Simulation summary

Calculations on a free-standing Hf0.5Zr0.5O2 slab (parent phase: polar orthorhombic Pca21, orientation: (010), cation layers: 4) (c-axis polarization, plane-by-plane Hf/Zr alternation, top and bottom each with 2 × (2 F in place of one O) per 27 Å² cell) with r2SCAN on r2SCAN+rVV10 geometries (remark: not checked against measurements; it may have no barrier to the lower form; only metastable) yield a γ_surf (mean of both faces, relative to the crystal and free HF and H2O at 0 K) of -1.04 J m⁻², an energy with respect to the bulk monoclinic (P21/c) phase and isolated HF and H2O molecules at 0 K of -375.1 meV per cation, a ΔE_rxn per O exchanged for 2 F (clean-slab reference, HF consumed, H2O formed, negative if favored) of -2.471 eV and an abs. face-to-face vacuum-level offset of 2.10 eV.